Simulation summary

[r2SCAN] amorphous In-Ga-Zn-O (In:Ga:Zn = 2:3:1), O atom (bonded to 2 In and 2 Ga; 3.05 Å from the defect) at interstitial H (charge -1; as a hydroxyl; nearest metals Ga at 2.4 Å, Ga at 2.5 Å, In at 2.6 Å, Ga at 2.8 Å and In at 3.2 Å) (remark: such values missed their lab check; a learned potential made the glass; the structure isn't a minimum in HSE06; metals trap two of the electrons, and in HSE06 such forms are almost never as stable as charge +1): C_Q (e²qQ/h) of ¹⁷O = 2.27 MHz, EFG asymmetry parameter η = 0.23
[HSE06 on r2SCAN geometries] amorphous indium zinc oxide with an atomic In:Zn ratio of 5:1, O atom (bonded to 3 In and 1 Zn; 3.67 Å from the defect) at interstitial H (charge -1; as a hydroxyl; nearest metals Zn at 2.2 Å, In at 2.4 Å, In at 2.5 Å, In at 2.7 Å and In at 3.1 Å) (remark: such values missed their lab check; a learned potential made the glass; the structure isn't a minimum in HSE06; it may ionize in a larger cell; metals trap two of the electrons, and in HSE06 such forms are almost never as stable as charge +1; includes a lasting rearrangement of the glass): C_Q (e²qQ/h) of ¹⁷O = 1.30 MHz
[HSE06 on r2SCAN geometries] amorphous In-Ga-Zn-O (In:Ga:Zn = 2:1:2), O atom (bonded to 2 In and 1 Zn; 3.33 Å from the defect) at two interstitial H from a split H2 (charge 0; as one H on metal and a hydroxyl; the metals nearest to either H are Zn at 1.6 Å, In at 2.7 Å, In at 2.8 Å, Zn at 2.8 Å and In at 3.1 Å) (remark: such values missed their lab check; a learned potential made the glass): C_Q (e²qQ/h) of ¹⁷O = 6.13 MHz
[r2SCAN with semicore states] amorphous In-Ga-Zn oxide (In:Ga:Zn = 3:2:1), O atom (bonded to 3 In and 1 Ga at 1.86 to 2.60 Å), defect-free, quenched sample 8 (remark: such values missed their lab check; a learned potential made the glass): C_Q (e²qQ/h) of ¹⁷O = -3.77 MHz
[r2SCAN] amorphous In-Ga-Zn oxide (In:Ga:Zn = 1:1:2), O atom (bonded to 1 In, 1 Ga and 2 Zn; 2.76 Å from the defect) at an O vacancy with one H 2.4 Å away (charge -1; as H on metal; the missing O was bonded to 1 In, 1 Ga and 2 Zn; the metals nearest to the vacant site are Zn at 1.5 Å, Zn at 1.6 Å, In at 2.0 Å, Ga at 3.0 Å and Ga at 3.6 Å) (remark: such values missed their lab check; a learned potential made the glass; it may ionize in a larger cell; metals trap two of the electrons, and in HSE06 such forms are almost never as stable as charge +1; includes a lasting rearrangement of the glass): C_Q (e²qQ/h) of ¹⁷O = 3.26 MHz, EFG asymmetry parameter η = 0.76
[LAK on r2SCAN geometries] amorphous indium zinc oxide with an atomic In:Zn ratio of 1:1, O atom (bonded to 3 In and 1 Zn; 3.47 Å from the defect) at an O vacancy (charge +2; the missing O was bonded to 3 In and 1 Zn; nearest metals In at 2.0 Å, Zn at 2.2 Å, In at 2.4 Å, In at 2.5 Å and In at 3.5 Å) (remark: such values missed their lab check; a learned potential made the glass): C_Q (e²qQ/h) of ¹⁷O = 1.62 MHz
[r2SCAN] amorphous In-Zn oxide (In:Zn = 2:1), O atom (bonded to 3 In and 1 Zn; 2.38 Å from the defect) at an O vacancy holding one H (charge -1; as H on metal; the missing O was bonded to 4 In; nearest metals In at 2.0 Å, In at 2.2 Å, In at 2.3 Å, In at 2.6 Å and Zn at 3.5 Å) (remark: such values missed their lab check; a learned potential made the glass; it may ionize in a larger cell; metals trap two of the electrons, and in HSE06 such forms are almost never as stable as charge +1): C_Q (e²qQ/h) of ¹⁷O = 4.87 MHz, EFG asymmetry parameter η = 0.45
[LAK on r2SCAN geometries] amorphous indium gallium oxide with an atomic In:Ga ratio of 1:2, O atom (bonded to 1 In and 2 Ga; 3.68 Å from the defect) at interstitial H (charge -1; as a hydroxyl; nearest metals Ga at 2.3 Å, Ga at 2.5 Å, In at 2.5 Å, Ga at 2.9 Å and In at 3.0 Å) (remark: such values missed their lab check; a learned potential made the glass; metals trap two of the electrons, and in HSE06 such forms are almost never as stable as charge +1; includes a lasting rearrangement of the glass): C_Q (e²qQ/h) of ¹⁷O = 4.24 MHz
[HSE06 on r2SCAN geometries] amorphous In-Ga-Zn oxide (In:Ga:Zn = 1:4:1), O atom (of a hydroxyl; neighbours Ga at 2.08 Å (which has 5 O), In at 2.18 Å (5 O), In at 2.38 Å (6 O); H at 0.989 Å; 0.99 Å from the defect) at interstitial H (charge +1; as a hydroxyl; nearest metals Ga at 2.4 Å, Zn at 2.5 Å, In at 2.6 Å, In at 2.8 Å and Zn at 3.4 Å) (remark: such values missed their lab check; a learned potential made the glass): C_Q (e²qQ/h) of ¹⁷O = -5.17 MHz, EFG asymmetry parameter η = 0.41
[LAK on r2SCAN geometries] amorphous In-Ga oxide (In:Ga = 1:5), O atom (bonded to 2 Ga at 1.77 to 1.81 Å), defect-free, quenched sample 6 (remark: such values missed their lab check; a learned potential made the glass): C_Q (e²qQ/h) of ¹⁷O = 4.77 MHz
[HSE06 on r2SCAN geometries] amorphous Ga2O3, O atom (neighbours Ga at 1.83 Å (which has 4 O), Ga at 1.86 Å (4 O), Ga at 1.96 Å (6 O); 3.93 Å from the defect) at an O vacancy with one H 2.4 Å away (charge -1; as H on metal; the missing O was bonded to 4 Ga; the metals nearest to the vacant site are Ga at 1.2 Å, Ga at 1.5 Å, Ga at 3.2 Å, Ga at 3.4 Å and Ga at 3.4 Å) (remark: such values missed their lab check; a learned potential made the glass; metals trap two of the electrons): C_Q (e²qQ/h) of ¹⁷O = 3.94 MHz, EFG asymmetry parameter η = 0.59
[LAK on r2SCAN geometries] amorphous gallium zinc oxide with an atomic Ga:Zn ratio of 1:1, O atom (bonded to 2 Ga and 1 Zn; 3.47 Å from the defect) at interstitial H (charge -1; as H on metal; nearest metals Ga at 1.5 Å, Zn at 2.1 Å, Ga at 2.7 Å, Zn at 2.9 Å and Ga at 3.1 Å) (remark: such values missed their lab check; a learned potential made the glass; usually not the lowest form at this charge): C_Q (e²qQ/h) of ¹⁷O = 5.59 MHz